Calculated properties

r2SCAN+rVV10 run on monoclinic HfO2(001) (aminated, bridging NH2: 3.8 nm⁻², bridging OH: 3.8 nm⁻²), reaction C4H9S* → C4H8 + S* + H* at a full inhibitor layer of butanethiol (bound by BuSH + NH2* → C4H9S* + NH3; 3.8 per nm²), supercell area of 1.06 nm² (remark: other bonds change too; the slab has a lower form) finished: length of the new H-O bond in the product = 0.99 Å
r2SCAN+rVV10 run on bare TiN(100), reaction Mo(cht)(CO)3 → C10H7MoO3* + H* (by C-H scission, on the surface's metal atoms; Mo(cht)(CO)3 = tricarbonyl(cycloheptatriene)molybdenum) at a full inhibitor layer of bis(dimethylamino)dimethylsilane (bound by SiMe2(NMe2)2 → SiC4H12N* + C2H6N*; 1.1 per nm²), less one molecule per cell,, 1.78 nm² cell (remark: not checked against measurements) finished: transition-state energy (relative to the separated reactants) = -0.77 eV, activation barrier (from the adsorbed state) = 1.41 eV, shift of the transition-state energy by the inhibitor (inhibited less uninhibited surface, each at its best site) = -0.05 eV, reaction energy (from the separated reactants to the adsorbed products) = -1.15 eV